Pt$_2$ZrSe$_6$ (C2/m), +2.4% equibiaxial strain in (001) / HSE06+D3 / electron effective mass m*: 0.64 m₀
Na$_2$BeSiTeSe$_3$ (P1) / BEEF-vdW (remark: doubtful) / electron effective mass m*: 1.16 m₀
TiGeO$_4$ (Cm) / PBEsol+U / electron effective mass m*: 0.82 m₀
SnHBr$_3$ (P6$_3$) / MVS / electron effective mass m*: 1.19 m₀
BaSbH (P1), +1.5% equibiaxial strain in (010) / r²SCAN (remark: doubtful) / electron effective mass m*: 0.23 m₀
Zn$_6$S$_2$Te$_3$Se (P1), under 2 GPa pressure / GLLB-SC / electron effective mass m*: 0.13 m₀
calcite-type manganese(II) carbonate, -1% [0001] uniaxial strain / r²SCAN / electron effective mass m*: 1.34 m₀
BZO (I4/mcm), under +6.75% shear between [100] and [001] / GGA-PBEsol / electron effective mass m*: 0.52 m₀
Sn$_2$Ca$_4$S$_3$O$_5$ (Pm), -0.5% equibiaxial strain in (001) / GGA-PBEsol / electron effective mass m*: 0.31 m₀
YSrF$_5$ (P4/mmm) / GGA-PBEsol / electron effective mass m*: 0.80 m₀
C$_6$H$_8$O$_4$ (P1), under 2 GPa pressure / LDA (remark: doubtful) / electron effective mass m*: 2.64 m₀
tristrontium tungstate (Fm$\bar{3}$m) / GGA-PBEsol / electron effective mass m*: 0.76 m₀